Relaxed structures from a DFT study of a Si dangling bond (backed by two Si and one Ge, a centre of the Pb family) near the interface of SiO2 on Si0.5Ge0.5(001) strained to Si

They can include metastable forms and reference structures, such as a clean host or a free molecule. Learned potentials proposed many of the starting structures, and made any amorphous part.

A reaction's end (Ge44H8NO69Si89, net moment 1 μB), relaxed in r2SCAN:
211
Lattice="10.8886 0 0 0 10.8886 0 0.5626 0.159 30.5215" pbc="T T T"
O 2.878 8.142 0.14
O 8.394 2.657 0.249
Si 4.397 4.132 0.632
Si 1.705 7.071 0.592
Si 3.939 9.307 0.641
Si 1.329 1.214 0.704
Si 9.144 9.088 0.742
Si 7.294 1.536 0.759
Si 9.466 3.768 0.837
Si 7.51 7.335 0.751
Si 2.811 5.382 1.873
Ge 5.635 8.216 1.939
Ge 5.733 2.791 2.04
Si 8.328 5.484 1.984
Ge 0.149 8.223 1.956
Si 2.819 10.863 2.01
Si 8.291 10.81 2.109
Ge 0.126 2.619 2.169
Ge 4.239 1.373 3.346
Ge 4.223 6.752 3.302
Si 1.552 4.066 3.393
Ge 9.73 6.778 3.415
Si 1.5 9.54 3.43
Ge 9.639 1.251 3.549
Si 7.037 4.15 3.46
Si 6.897 9.54 3.477
Si 2.895 8.165 4.733
Si 2.918 2.748 4.776
Si 8.341 2.756 4.838
Ge 0.191 5.387 4.837
Ge 5.58 5.424 4.824
Si 8.33 8.18 4.781
Ge 0.164 10.802 4.926
Ge 5.552 10.889 4.858
Ge 1.583 1.371 6.213
Ge 6.986 1.385 6.228
Si 4.223 4.064 6.222
Si 9.685 4.059 6.239
Ge 1.591 6.804 6.199
Ge 7.003 6.813 6.211
Si 4.179 9.501 6.203
Si 9.635 9.47 6.261
Ge 0.198 2.748 7.636
Ge 5.621 2.763 7.647
Si 2.896 5.405 7.614
Si 8.333 5.401 7.609
Ge 0.176 8.157 7.63
Ge 5.607 8.209 7.611
Si 2.867 10.836 7.62
Si 8.316 10.86 7.62
Ge 9.684 1.342 9.015
Ge 4.209 1.35 8.997
Si 1.564 4.094 9.04
Si 7.029 4.083 9.049
Ge 4.24 6.785 9.014
Ge 9.68 6.758 9.028
Si 1.545 9.501 9.04
Si 6.98 9.544 9.03
Si 2.905 2.749 10.408
Si 8.392 2.752 10.435
Ge 5.641 5.421 10.44
Si 2.889 8.15 10.424
Si 8.332 8.172 10.377
Ge 11.052 10.84 10.439
Ge 5.584 10.881 10.425
Ge 11.071 5.399 10.472
Ge 1.584 1.357 11.807
Ge 7.003 1.386 11.8
Si 4.233 4.089 11.812
Ge 7.042 6.814 11.845
Si 4.208 9.513 11.796
Si 9.639 9.484 11.792
Si 9.72 4.062 11.897
Ge 1.583 6.774 11.9
Ge 5.638 2.817 13.217
Ge 5.621 8.232 13.191
Ge 11.02 8.19 13.231
Si 2.896 10.847 13.206
Si 8.256 10.788 13.152
Ge 0.255 2.717 13.281
Si 2.955 5.369 13.304
Si 8.381 5.435 13.271
Ge 4.32 1.31 14.526
Ge 9.623 1.258 14.468
Ge 4.283 6.872 14.636
Si 1.495 9.557 14.603
Si 1.715 3.967 14.746
Si 6.982 4.174 14.661
Ge 9.708 6.807 14.728
Si 6.95 9.527 14.664
Si 8.306 2.674 15.836
Si 10.95 10.845 15.93
Ge 0.315 5.399 16.044
Si 2.826 8.225 15.968
Ge 5.793 5.68 16.125
Si 8.312 8.23 16.088
Ge 5.598 10.879 16.128
O 0.936 1.13 16.706
H 3.502 1.755 16.727
Si 2.849 3.074 16.713
Si 9.859 3.783 17.118
Si 7.267 1.226 17.34
Si 1.827 6.67 17.4
Si 3.996 9.603 17.432
Si 9.415 9.812 17.385
Si 4.224 4.716 17.525
Si 0.461 2.213 17.847
Ge 6.99 7.14 17.779
O 8.353 0.098 17.866
H 2.175 0.153 17.973
O 3.118 5.844 17.993
O 1.848 3.034 18.064
H 9.291 4.334 18.343
N 2.897 10.489 18.41
O 6.754 2.132 18.606
O 1.045 7.299 18.673
O 9.916 9.03 18.745
O 5.059 4.209 18.829
Si 5.404 8.533 18.91
O 10.882 1.287 19.084
H 3.216 10.928 19.263
Si 6.338 3.447 19.453
O 9.598 6.464 19.544
Si 10.607 7.741 19.463
O 7.588 4.472 19.626
Si 8.026 6.047 19.732
O 5.957 9.835 19.79
O 4.812 7.501 20.053
Si 10.775 1.298 20.69
O 5.86 2.974 20.904
O 11.06 8.196 20.946
O 9.209 1.242 21.123
O 0.608 2.644 21.173
O 4.576 0.733 21.321
O 7.74 6.414 21.305
Si 5.609 10.375 21.286
O 0.612 10.849 21.263
O 3.231 2.951 21.49
Si 4.554 7.633 21.65
Si 4.675 2.299 21.756
O 1.566 4.968 21.891
Si 10.895 9.485 21.902
O 3.018 7.25 21.962
O 6.965 10.892 21.974
Si 1.757 3.351 22.052
O 4.904 9.157 22.09
O 9.302 9.711 22.14
Si 8.528 0.243 22.209
O 5.483 6.631 22.505
Si 6.993 6.108 22.716
Si 2.295 6.08 22.81
O 6.977 4.531 23.124
O 5.158 2.522 23.289
O 0.751 9.219 23.303
O 1.512 2.819 23.555
O 3.425 5.251 23.62
O 8.741 0.902 23.657
O 1.299 6.723 23.899
O 7.649 6.945 23.938
Si 6.179 3.494 24.098
H 1.982 3.214 24.297
Si 0.631 8.086 24.448
O 9.98 7.772 24.739
O 7.175 2.558 24.958
Si 8.053 1.203 25.075
Si 3.894 5.117 25.148
O 5.327 4.384 25.15
Si 8.568 7.221 25.237
O 7.134 10.809 25.484
O 2.742 4.173 25.803
O 4 6.566 25.841
O 1.331 8.602 25.793
O 8.76 5.822 26.047
O 9.264 1.447 26.115
O 7.944 8.363 26.212
O 5.416 8.814 26.222
H 2.81 10.585 26.333
Si 6.855 9.539 26.458
O 0.754 2.665 26.676
Si 4.516 7.653 26.926
Si 2.125 9.433 26.929
Si 2.034 3.549 27.114
Si 10.153 2.242 27.196
O 9.385 3.633 27.54
Si 8.988 5.209 27.528
O 3.227 8.402 27.564
O 3.13 2.618 27.849
O 5.302 4.155 27.919
O 5.39 6.835 28.026
O 1.085 9.97 28.049
O 6.902 10.141 27.965
O 1.627 4.783 28.064
O 10.194 6.056 28.236
O 5.398 1.455 28.251
O 7.605 5.377 28.34
O 10.365 1.205 28.429
Si 4.583 2.824 28.523
Si 6.02 5.455 28.599
Si 6.162 0.236 29.013
Si 0.605 5.534 29.062
Si 11.026 10.761 29.092
O 9.912 9.736 29.685
O 1.439 6.717 29.782
H 7.766 7.272 29.843
O 5.089 10.239 29.842
O 7.26 0.923 29.971
O 4.437 3.126 30.11
O 10.952 4.454 30.124
H 2.452 2.252 30.203
O 5.755 5.385 30.204
O 0.965 0.292 30.412

A reaction's end (Ge44H8NO69Si89, net moment 1 μB), relaxed in r2SCAN:
211
Lattice="10.8886 0 0 0 10.8886 0 0.5626 0.159 30.5215" pbc="T T T"
O 2.871 8.15 0.137
O 8.384 2.659 0.247
Si 4.404 4.136 0.631
Si 1.702 7.074 0.591
Si 3.94 9.313 0.628
Si 1.322 1.226 0.706
Si 9.144 9.091 0.74
Si 7.289 1.534 0.759
Si 9.456 3.769 0.84
Si 7.505 7.337 0.751
Si 2.806 5.383 1.868
Ge 5.626 8.217 1.936
Ge 5.726 2.787 2.046
Si 8.316 5.484 1.988
Ge 0.143 8.22 1.959
Si 2.814 10.867 2.004
Si 8.284 10.809 2.109
Ge 0.108 2.616 2.176
Ge 4.21 6.755 3.302
Ge 4.222 1.377 3.356
Si 1.536 4.071 3.389
Ge 9.715 6.78 3.422
Si 1.491 9.542 3.427
Si 7.025 4.15 3.467
Si 6.883 9.542 3.475
Ge 9.621 1.251 3.557
Si 2.878 8.164 4.737
Si 2.89 2.755 4.782
Ge 0.172 5.384 4.843
Ge 5.559 5.424 4.826
Si 8.308 8.181 4.786
Si 8.322 2.753 4.85
Ge 0.147 10.797 4.926
Ge 5.536 10.884 4.862
Ge 1.551 1.375 6.216
Ge 6.963 1.382 6.241
Si 4.194 4.074 6.228
Ge 1.569 6.804 6.207
Ge 6.976 6.816 6.215
Si 4.16 9.498 6.21
Si 9.665 4.057 6.25
Si 9.611 9.474 6.265
Ge 5.581 2.762 7.646
Si 2.867 5.409 7.635
Si 8.3 5.4 7.61
Ge 0.148 8.159 7.632
Ge 5.577 8.2 7.628
Si 2.846 10.847 7.613
Si 8.29 10.854 7.638
Ge 0.161 2.735 7.657
Ge 4.178 1.352 9.01
Si 6.98 4.086 9.044
Ge 9.648 6.757 9.023
Si 1.517 9.521 9.024
Si 6.947 9.539 9.046
Ge 9.637 1.341 9.054
Si 1.545 4.072 9.051
Ge 4.203 6.791 9.051
Si 2.882 2.735 10.446
Ge 11.033 5.38 10.449
Si 2.852 8.2 10.431
Si 8.297 8.159 10.389
Ge 5.551 10.885 10.439
Si 8.301 2.749 10.452
Ge 5.595 5.396 10.466
Ge 11.038 10.837 10.454
Ge 1.541 6.782 11.835
Si 9.616 9.473 11.787
Si 4.164 9.559 11.836
Ge 1.564 1.341 11.855
Ge 6.916 1.399 11.857
Si 4.215 4.053 11.874
Si 9.654 4.061 11.864
Ge 6.999 6.797 11.855
Si 8.237 10.8 13.133
Ge 11.058 2.724 13.242
Si 2.914 5.427 13.25
Ge 10.958 8.117 13.205
Ge 5.582 8.249 13.188
Si 8.329 5.402 13.279
Si 2.869 10.86 13.322
Ge 5.551 2.756 13.379
Ge 9.591 1.249 14.483
Si 1.553 4.104 14.614
Ge 4.273 6.867 14.634
Si 1.456 9.433 14.568
Si 6.923 9.561 14.602
Si 6.999 4.132 14.728
Ge 9.612 6.794 14.74
Ge 4.142 1.37 14.831
Si 10.919 10.727 15.841
Si 8.312 2.612 15.946
Si 2.779 8.141 15.995
Ge 11.088 5.38 16.075
Ge 5.821 5.705 16.112
Si 8.223 8.268 16.056
Si 2.977 3.023 16.166
O 1.049 0.881 16.602
Ge 5.162 0.359 16.817
Si 9.995 3.617 17.201
Si 4.25 4.566 17.332
Si 9.438 9.736 17.343
Si 1.825 6.517 17.394
Si 7.315 1.154 17.502
Si 3.756 9.463 17.633
Si 0.74 2.052 17.688
O 2.216 2.734 17.652
H 4.457 1.384 17.775
Ge 6.958 7.179 17.761
O 3.088 5.595 17.902
O 8.42 10.9 17.92
H 1.722 10.476 18.369
O 5.076 3.913 18.577
H 9.576 4.02 18.555
O 10.049 8.935 18.64
O 1.109 7.095 18.73
N 2.538 10.001 18.72
O 7.007 2.049 18.84
Si 5.364 8.486 18.942
O 11.188 1.27 19.042
Si 6.367 3.418 19.411
Si 10.672 7.661 19.438
O 7.546 4.531 19.482
O 9.597 6.438 19.518
H 2.805 10.417 19.602
Si 8.014 6.076 19.687
O 5.943 9.823 19.751
O 4.905 7.445 20.138
Si 10.907 1.288 20.631
O 5.824 3.147 20.893
O 11.093 8.174 20.913
O 9.323 1.216 21.004
O 0.653 2.656 21.173
Si 5.653 10.415 21.237
O 0.704 10.829 21.238
O 4.656 0.799 21.272
O 7.722 6.396 21.268
O 3.243 2.962 21.537
Si 4.712 2.355 21.744
Si 4.62 7.667 21.72
O 1.603 5.001 21.9
Si 10.951 9.47 21.864
O 7.043 10.919 21.858
O 3.081 7.282 22.022
Si 8.603 0.267 22.116
Si 1.772 3.38 22.075
O 4.941 9.221 22.081
O 9.363 9.726 22.098
O 5.554 6.718 22.626
Si 7.056 6.135 22.727
Si 2.346 6.094 22.833
O 7.025 4.563 23.149
O 5.226 2.533 23.273
O 0.788 9.197 23.271
O 8.767 0.951 23.563
O 1.487 2.868 23.578
O 3.473 5.243 23.626
O 1.353 6.725 23.933
O 7.814 6.967 23.89
Si 6.23 3.505 24.101
H 1.964 3.252 24.321
Si 0.71 8.11 24.46
O 7.227 2.559 24.948
O 10.082 7.804 24.854
Si 8.11 1.203 25.009
O 5.365 4.372 25.163
Si 3.937 5.115 25.158
Si 8.645 7.232 25.248
O 7.207 10.797 25.428
O 1.472 8.688 25.742
O 2.776 4.186 25.817
O 4.045 6.567 25.844
O 9.335 1.436 26.038
O 8.78 5.818 26.043
O 7.972 8.359 26.206
O 5.453 8.824 26.2
Si 6.895 9.55 26.426
H 2.897 10.652 26.451
O 0.788 2.667 26.662
Si 4.564 7.661 26.921
Si 2.199 9.465 26.956
Si 2.06 3.551 27.119
Si 10.183 2.227 27.154
O 9.4 3.609 27.507
Si 9.006 5.186 27.516
O 3.284 8.408 27.577
O 3.146 2.611 27.854
O 5.306 4.164 27.92
O 6.924 10.168 27.929
O 5.444 6.843 28.019
O 1.645 4.772 28.082
O 1.103 9.939 28.053
O 5.414 1.461 28.247
O 10.208 6.035 28.226
O 7.628 5.344 28.341
O 10.377 1.181 28.383
Si 4.598 2.827 28.524
Si 6.044 5.453 28.599
Si 6.175 0.235 28.998
Si 0.614 5.525 29.066
Si 11.039 10.753 29.076
O 9.923 9.738 29.684
O 1.437 6.717 29.782
H 7.764 7.271 29.842
O 5.104 10.225 29.821
O 7.266 0.913 29.972
O 4.452 3.125 30.111
O 10.951 4.454 30.132
H 2.451 2.289 30.229
O 5.768 5.386 30.203
O 0.975 0.311 30.389

A reaction's end (Ge44H8NO69Si89, net moment 1 μB), relaxed in r2SCAN:
211
Lattice="10.8886 0 0 0 10.8886 0 0.5626 0.159 30.5215" pbc="T T T"
O 2.867 8.154 0.134
O 8.381 2.661 0.253
Si 4.401 4.138 0.637
Si 1.697 7.079 0.596
Si 3.937 9.315 0.631
Si 1.32 1.236 0.712
Si 7.286 1.535 0.77
Si 9.447 3.775 0.848
Si 7.5 7.344 0.765
Si 9.139 9.095 0.753
Si 2.803 5.388 1.872
Ge 5.621 8.225 1.948
Si 8.312 5.489 1.998
Ge 0.141 8.225 1.968
Si 2.812 10.872 2.005
Ge 5.722 2.79 2.054
Si 8.282 10.813 2.122
Ge 0.106 2.626 2.182
Ge 4.205 6.759 3.312
Ge 4.216 1.382 3.364
Si 1.534 4.078 3.399
Ge 9.711 6.787 3.431
Si 1.491 9.549 3.433
Si 7.021 4.155 3.475
Si 6.879 9.549 3.488
Ge 9.62 1.259 3.567
Si 2.875 8.172 4.745
Si 2.888 2.762 4.792
Ge 5.558 5.429 4.835
Si 8.306 8.189 4.796
Si 8.32 2.762 4.859
Ge 0.171 5.391 4.854
Ge 0.148 10.804 4.934
Ge 5.531 10.892 4.874
Ge 1.551 1.381 6.229
Ge 6.962 1.391 6.25
Si 4.193 4.08 6.239
Ge 1.568 6.813 6.217
Ge 6.977 6.821 6.226
Si 4.154 9.504 6.221
Si 9.664 4.063 6.261
Si 9.61 9.481 6.274
Si 2.867 5.417 7.639
Si 8.3 5.404 7.618
Ge 0.148 8.169 7.642
Ge 5.578 8.211 7.633
Si 2.841 10.847 7.626
Si 8.288 10.862 7.639
Ge 0.16 2.743 7.666
Ge 5.584 2.772 7.658
Ge 4.181 1.352 9.016
Ge 9.645 6.766 9.033
Si 1.512 9.528 9.046
Ge 9.628 1.349 9.064
Si 1.548 4.082 9.055
Si 6.987 4.093 9.059
Ge 4.199 6.805 9.058
Si 6.953 9.547 9.051
Si 2.887 2.745 10.44
Si 2.856 8.214 10.443
Si 8.301 8.175 10.393
Ge 5.558 10.886 10.443
Si 8.304 2.756 10.469
Ge 5.604 5.416 10.467
Ge 11.036 5.384 10.453
Ge 11.023 10.842 10.471
Ge 1.562 1.358 11.847
Ge 1.55 6.782 11.839
Si 9.596 9.485 11.815
Si 4.162 9.577 11.843
Ge 6.92 1.399 11.876
Si 4.219 4.067 11.855
Si 9.657 4.072 11.876
Ge 7.008 6.816 11.861
Ge 11.072 2.742 13.248
Si 2.911 5.405 13.231
Ge 10.971 8.132 13.198
Ge 5.584 8.257 13.186
Si 8.23 10.805 13.173
Si 8.336 5.415 13.274
Si 2.864 10.887 13.309
Ge 5.557 2.798 13.367
Ge 9.61 1.262 14.5
Si 1.589 4.092 14.639
Ge 4.276 6.838 14.604
Si 1.46 9.465 14.555
Si 7.013 4.153 14.734
Ge 9.639 6.795 14.736
Si 6.918 9.541 14.664
Ge 4.143 1.41 14.821
Si 2.788 8.146 15.936
Si 10.909 10.71 15.855
Si 8.354 2.659 15.952
Ge 11.131 5.415 16.07
Ge 5.819 5.707 16.113
Si 8.27 8.238 16.064
Si 3.013 3.028 16.203
Ge 5.628 10.915 16.159
O 1.059 0.849 16.649
Si 10.04 3.658 17.204
Si 4.115 9.458 17.289
Si 7.326 1.164 17.428
Si 4.235 4.614 17.357
Si 1.837 6.575 17.393
Si 9.422 9.743 17.363
H 2.281 0.125 17.721
Si 0.748 2.067 17.698
O 2.276 2.65 17.698
Ge 7.012 7.129 17.762
O 3.076 5.643 17.938
O 8.411 10.923 17.941
N 2.959 10.541 18.345
O 5.023 3.963 18.633
H 9.661 4.012 18.585
O 6.803 1.989 18.742
O 1.14 7.247 18.713
O 9.997 8.953 18.696
H 3.449 0.373 18.878
Si 5.438 8.485 18.896
H 2.413 9.994 19.012
O 11.214 1.278 19.055
Si 6.331 3.398 19.387
O 7.571 4.45 19.44
Si 10.65 7.664 19.443
O 9.636 6.39 19.493
Si 8.049 6 19.662
O 5.925 9.846 19.716
O 4.816 7.5 20.059
Si 10.912 1.27 20.638
O 5.85 3.115 20.89
O 11.072 8.146 20.932
O 9.327 1.202 21.001
O 4.643 0.793 21.23
O 0.664 2.619 21.215
O 7.763 6.313 21.245
Si 5.649 10.411 21.216
O 0.702 10.783 21.203
O 3.256 2.96 21.512
Si 4.72 2.345 21.736
Si 4.6 7.663 21.663
O 7.036 10.915 21.839
O 1.605 4.98 21.912
Si 10.933 9.45 21.876
O 3.069 7.271 21.993
O 4.94 9.209 22.047
Si 8.594 0.264 22.116
Si 1.792 3.363 22.091
O 9.35 9.721 22.106
O 5.559 6.691 22.512
Si 7.051 6.1 22.694
Si 2.347 6.088 22.831
O 6.998 4.538 23.141
O 5.221 2.503 23.268
O 0.781 9.195 23.279
O 8.751 0.954 23.556
O 1.549 2.842 23.595
O 3.486 5.255 23.623
O 1.357 6.726 23.925
O 7.769 6.947 23.871
Si 6.214 3.484 24.106
H 1.988 3.26 24.345
Si 0.687 8.095 24.462
O 10.049 7.774 24.794
Si 8.109 1.198 25.014
O 7.217 2.548 24.952
O 5.345 4.346 25.163
Si 3.931 5.116 25.163
Si 8.616 7.214 25.226
O 7.21 10.789 25.425
O 2.753 4.205 25.814
O 4.06 6.57 25.837
O 1.416 8.66 25.765
O 9.343 1.437 26.025
O 8.762 5.806 26.026
O 7.96 8.35 26.183
O 5.445 8.83 26.211
Si 6.893 9.547 26.432
H 2.867 10.625 26.416
O 0.785 2.674 26.671
Si 4.561 7.662 26.928
Si 2.173 9.452 26.957
Si 2.059 3.556 27.128
Si 10.18 2.228 27.156
O 9.385 3.606 27.496
Si 9.003 5.187 27.507
O 3.266 8.397 27.568
O 3.161 2.615 27.835
O 5.319 4.164 27.919
O 6.933 10.17 27.93
O 5.438 6.844 28.024
O 1.655 4.769 28.101
O 1.096 9.944 28.061
O 5.42 1.459 28.249
O 10.22 6.033 28.193
O 7.632 5.362 28.337
O 10.364 1.177 28.379
Si 4.607 2.828 28.524
Si 6.048 5.456 28.606
Si 6.18 0.233 29.006
Si 0.609 5.531 29.069
Si 11.03 10.756 29.087
O 9.917 9.741 29.693
O 1.426 6.726 29.785
O 5.107 10.217 29.817
H 7.76 7.279 29.854
O 7.267 0.912 29.979
O 4.451 3.131 30.107
O 10.923 4.466 30.125
H 2.449 2.294 30.229
O 5.771 5.385 30.206
O 0.967 0.326 30.39

A reaction's end (Ge44H8NO69Si89, net moment 1 μB), relaxed in r2SCAN:
211
Lattice="10.8886 0 0 0 10.8886 0 0.5626 0.159 30.5215" pbc="T T T"
O 2.871 8.159 0.134
O 8.382 2.669 0.251
Si 4.407 4.142 0.623
Si 1.701 7.084 0.589
Si 3.943 9.32 0.626
Si 1.326 1.237 0.701
Si 9.149 9.1 0.747
Si 7.289 1.539 0.76
Si 9.45 3.781 0.844
Si 7.508 7.348 0.759
Si 2.811 5.393 1.864
Ge 5.629 8.23 1.941
Ge 5.728 2.799 2.046
Si 8.318 5.497 1.998
Ge 0.148 8.231 1.965
Si 2.819 10.88 2.002
Si 8.288 10.82 2.115
Ge 0.111 2.628 2.173
Ge 4.213 6.765 3.304
Ge 4.224 1.391 3.359
Si 1.54 4.083 3.39
Ge 9.72 6.794 3.429
Si 1.497 9.557 3.43
Si 7.025 4.162 3.472
Si 6.887 9.555 3.482
Ge 9.626 1.266 3.56
Si 2.886 8.18 4.74
Si 2.896 2.771 4.788
Ge 0.182 5.399 4.848
Ge 5.564 5.439 4.832
Si 8.315 8.197 4.795
Si 8.329 2.77 4.855
Ge 0.154 10.816 4.931
Ge 5.541 10.902 4.868
Ge 1.557 1.393 6.226
Ge 6.971 1.4 6.247
Si 4.201 4.09 6.237
Ge 1.578 6.823 6.211
Ge 6.983 6.83 6.224
Si 4.165 9.516 6.217
Si 9.672 4.075 6.256
Si 9.618 9.493 6.272
Si 2.878 5.433 7.643
Si 8.312 5.417 7.622
Ge 0.16 8.18 7.637
Ge 5.587 8.222 7.635
Si 2.852 10.864 7.625
Si 8.297 10.875 7.645
Ge 0.168 2.757 7.668
Ge 5.593 2.779 7.656
Ge 4.191 1.368 9.02
Ge 9.661 6.782 9.029
Si 1.522 9.541 9.041
Ge 9.643 1.362 9.065
Si 1.554 4.099 9.058
Si 6.992 4.102 9.058
Ge 4.213 6.819 9.061
Si 6.957 9.559 9.056
Si 2.897 2.761 10.445
Si 2.864 8.226 10.45
Si 8.315 8.185 10.395
Si 8.311 2.764 10.475
Ge 5.614 5.427 10.47
Ge 11.047 5.41 10.46
Ge 5.562 10.899 10.457
Ge 11.042 10.862 10.469
Si 9.617 9.505 11.808
Ge 1.571 1.377 11.853
Ge 6.925 1.413 11.89
Si 4.226 4.089 11.868
Si 9.667 4.088 11.875
Ge 1.551 6.814 11.857
Ge 7.017 6.828 11.86
Si 4.17 9.583 11.866
Ge 5.596 8.249 13.196
Ge 10.975 8.164 13.222
Si 8.256 10.813 13.185
Ge 11.079 2.752 13.254
Si 2.93 5.447 13.258
Si 8.345 5.431 13.286
Si 2.871 10.915 13.333
Ge 5.552 2.797 13.377
Ge 9.613 1.306 14.493
Si 1.598 4.105 14.631
Ge 4.305 6.857 14.65
Si 1.496 9.462 14.576
Si 7.016 4.147 14.727
Ge 9.65 6.813 14.74
Si 6.938 9.537 14.654
Ge 4.17 1.401 14.848
Si 8.376 2.683 15.966
Si 2.868 8.205 15.991
Ge 11.145 5.436 16.058
Ge 5.82 5.672 16.139
Si 8.252 8.22 16.078
Ge 5.653 10.875 16.149
Si 2.982 3.005 16.215
O 0.726 1.077 16.441
Si 0.474 10.344 16.458
Si 10.005 3.745 17.238
Si 7.313 1.177 17.401
Si 4.201 4.598 17.372
Si 1.831 6.619 17.386
Si 4.07 9.626 17.42
Si 9.369 9.698 17.437
H 1.327 9.721 17.513
Si 0.663 2.111 17.694
O 2.181 2.695 17.664
Ge 6.998 7.106 17.776
O 3.048 5.648 17.92
O 8.408 10.948 17.912
N 3.242 10.879 18.287
H 9.548 4.163 18.564
O 6.757 1.992 18.708
O 4.971 3.961 18.663
O 1.056 7.236 18.684
H 3.833 0.656 18.767
O 9.795 8.864 18.801
Si 5.416 8.485 18.895
H 2.451 10.651 18.873
O 11.154 1.232 19.005
Si 6.285 3.38 19.398
O 7.516 4.435 19.474
Si 10.595 7.623 19.483
O 9.623 6.319 19.564
Si 8.025 5.976 19.685
O 6.006 9.78 19.758
O 4.806 7.471 20.049
Si 10.892 1.23 20.599
O 5.822 3.067 20.898
O 9.311 1.162 20.99
O 11.066 8.108 20.956
O 0.654 2.585 21.157
Si 5.661 10.359 21.236
O 0.693 10.757 21.179
O 4.658 0.741 21.268
O 7.72 6.317 21.258
O 3.238 2.9 21.537
Si 4.574 7.629 21.648
Si 4.705 2.29 21.756
O 1.592 4.941 21.882
Si 10.946 9.43 21.876
O 7.037 10.869 21.892
O 3.04 7.239 21.973
Si 8.597 0.238 22.129
Si 1.763 3.321 22.065
O 4.934 9.161 22.058
O 9.368 9.704 22.143
O 5.507 6.638 22.511
Si 7.008 6.08 22.698
Si 2.321 6.054 22.804
O 6.988 4.514 23.137
O 5.209 2.476 23.286
O 0.81 9.182 23.277
O 8.761 0.962 23.557
O 1.474 2.82 23.571
O 3.454 5.223 23.61
O 1.326 6.688 23.902
O 7.702 6.931 23.89
Si 6.203 3.467 24.106
H 1.929 3.229 24.315
Si 0.668 8.063 24.436
O 10.014 7.763 24.726
Si 8.111 1.198 25.01
O 7.211 2.543 24.963
Si 3.919 5.108 25.143
O 5.334 4.342 25.156
Si 8.598 7.206 25.208
O 7.218 10.784 25.424
O 2.748 4.204 25.816
O 4.054 6.568 25.81
O 1.363 8.589 25.779
O 9.339 1.437 26.033
O 8.774 5.805 26.018
O 7.967 8.342 26.186
O 5.45 8.827 26.2
H 2.818 10.586 26.332
Si 6.899 9.54 26.423
O 0.784 2.673 26.674
Si 4.555 7.658 26.901
Si 2.147 9.423 26.921
Si 2.06 3.555 27.125
Si 10.178 2.23 27.156
O 9.388 3.61 27.503
Si 9.005 5.19 27.499
O 3.262 8.396 27.542
O 3.16 2.614 27.837
O 5.325 4.159 27.913
O 6.934 10.162 27.926
O 5.425 6.839 28.006
O 1.099 9.944 28.044
O 1.657 4.765 28.106
O 5.423 1.457 28.243
O 10.22 6.036 28.194
O 7.633 5.372 28.328
O 10.368 1.182 28.384
Si 4.61 2.826 28.515
Si 6.047 5.458 28.589
Si 6.185 0.232 28.995
Si 0.611 5.535 29.063
Si 11.04 10.757 29.073
O 9.929 9.743 29.69
O 1.429 6.732 29.78
H 7.77 7.279 29.849
O 5.113 10.223 29.818
O 7.272 0.913 29.972
O 4.46 3.129 30.102
O 10.93 4.478 30.131
H 2.456 2.304 30.228
O 5.772 5.391 30.193
O 0.986 0.32 30.378
